When NpBa2Tl3S6 in C2/m, monoclinic is calculated with r2SCAN+rVV10, the mean atomic volume is 29.6 Å³/atom. When Al2Zn7Ag3 in P2/m, monoclinic is calculated with r²SCAN, the Al-site Vzz is 1.25 ×10²¹ V/m², the η of the EFG at Al is 0.43, the unsigned quadrupole coupling constant (QCC) of Al is 4.42 MHz and the highest Al NQR frequency is 1.28 MHz. We ran r²SCAN on Ga2EuSb2O7 in R32, rhombohedral and found that its net magnetization is 0.41 T. When ordered Hf0.5Zr0.5B2 in P6/mmm, hexagonal is calculated with r²SCAN, the PDOS(EF) of hafnium 5d orbitals per eV per atom of Hf is 0.17, the PDOS(EF) of zirconium 4d orbitals per eV per atom of Zr is 0.21 and the PDOS(EF) of boron 2p orbitals per eV per atom of B is 0.034.